DFT results

GGA-PBEsol gives NiLaMg (C2/m) (pressure: 2 GPa) an electronic DOS in a window of about ±0.2 eV centered on the Fermi energy of 0.784 states/eV per atom.
r²SCAN predicts that ordered Cd0.75Zn0.25Se0.75Te0.25 (Pm) has a cell volume per atom of 28.7 Å³ per atom.
PET-OMat-S (machine-learned potential) gives gallium(III) selenide (P61) ((10-10) in-plane biaxial strain of +1%) a ΔE vs. the undeformed cell of 1.059 meV/atom and an average in-plane stress (tensile positive) of 0.625 GPa.
DFT-LDA predicts that B20 RuGe (+1.5% strain applied along the [001] axis) has a strong-absorption edge at α = 10 × 10⁴ cm⁻¹ of 0.295 eV, a power reflection coefficient at 589 nm of 54.87 %, an index of refraction at 589 nm of 4.513, an extinction coefficient k at 589 nm of 3.099, an index of refraction at 193 nm of 2.557 and an extinction coefficient k at 193 nm of 2.930.
r2SCAN+rVV10 predicts that PbGaIO6 (P312) has a me* of 0.51 m0.
HSE gives ordered RbO4I0.5Br0.5 (I-4m2) (pressure: 7.5 GPa) a change in cell volume of -19.61 %.
GGA-PBEsol gives Zn4Cd3S5Se2 (R3m) a cell volume per atom of 22.4 Å³ per atom.
r²SCAN gives cubic potassium niobate (pressure: 12 GPa) (remark: doubtful) an orientationally averaged effective hole mass (harmonic average) of 1.405 m0.